According to DFT-r2SCAN, MnHf$_{2}$ [#12] has a resistivity times mean free path along worst axis of 82.7 ×10⁻¹⁶ Ω m². At the r²SCAN+U+rVV10 level, NiI$_{2}$F$_{2}$ [#65] shows a resistivity times mean free path along worst axis of 32.0 ×10⁻¹⁶ Ω m² and a spin polarisation of current of -6 %. According to DFT-r2SCAN, CuNi$_{6}$V$_{2}$ [#136] has a resistivity times mean free path along worst axis of 17.7 ×10⁻¹⁶ Ω m². According to DFT-r2SCAN, BaZn2Ga2 [P4/nmm] has a resistivity times mean free path along worst axis of 19.9 ×10⁻¹⁶ Ω m².